Simulation summary

1. strontium silver arsenide (SrAgAs) (P6_3/mmc, #194): HSE06 with spin–orbit coupling intrinsic σ/τ at 300 K 0.0010 ×10¹⁸ per Ω m s, intrinsic σ/τ at 600 K 0.069 ×10¹⁸ per Ω m s, intrinsic σ/τ at 900 K 0.35 ×10¹⁸ per Ω m s
2. CdInSbS (R3m): HSE06 with spin–orbit coupling relaxation-time-normalized electrical conductivity of the undoped crystal parallel to the a axis at 300 K 0.35 ×10¹⁸ per Ω m s, relaxation-time-normalized electrical conductivity of the undoped crystal parallel to the a axis at 600 K 1.3 ×10¹⁸ per Ω m s, relaxation-time-normalized electrical conductivity of the undoped crystal parallel to the a axis at 900 K 2.5 ×10¹⁸ per Ω m s, σc/τ (undoped, 300 K) 0.14 ×10¹⁸ per Ω m s, σc/τ (undoped, 600 K) 0.64 ×10¹⁸ per Ω m s, σc/τ (undoped, 900 K) 1.5 ×10¹⁸ per Ω m s